| formula | space group | functional | remark | v_L (polycrystal) [km/s] | transverse acoustic velocity v_T in polycrystalline form [km/s] | Debye temperature (elastic) [K] |
|---|---|---|---|---|---|---|
| PdHfGe | F-43m, cubic | PET-OMat-S (machine-learned potential) | - | 4.421 | 2.284 | 283.9 |
| Ga2BP3 | Cmc21, orthorhombic | PET-MAD-S 1.6 (machine-learned potential) | - | 7.047 | 4.272 | 547.8 |
| Al4Ag4S5O3 | P1, triclinic | DFT (PBEsol) | - | 4.420 | 2.006 | 258.5 |
| Ni7Ru | Fm-3m, cubic | SevenNet-0 (machine-learned potential) | - | 6.083 | 2.852 | 426.4 |
| AgICl6 | Fm-3m | DFT (PBEsol) | - | 3.962 | 1.826 | 191.7 |
| Ru2AlSc | Fm-3m, cubic | DFT (LDA) | - | 6.121 | 3.128 | 431.0 |
| GaAl2BSb4 | Pm | SevenNet-l3i5 (machine-learned potential) | - | 4.087 | 2.107 | 235.3 |
| Mo2TiCN2 | Cm, monoclinic | DFT (PBEsol) | - | 9.243 | 5.565 | 856.2 |
| Ir7Ru | Fm-3m, cubic | hybrid DFT (HSE06) | - | 5.952 | 3.595 | 492.2 |
| V4N | Cmmm, orthorhombic | DFT (PBEsol) | doubtful: it relaxed to a cell whose proportions differ from the given one's by over 8% | 7.853 | 4.216 | 621.5 |
| BaSr3Cl8 | Pm-3m | DFT (PBEsol) | - | 4.098 | 2.062 | 225.3 |
| vacancy-ordered double perovskite RuCs2Br6 | - | SevenNet-l3i5 (machine-learned potential) | - | 1.907 | 1.047 | 104.3 |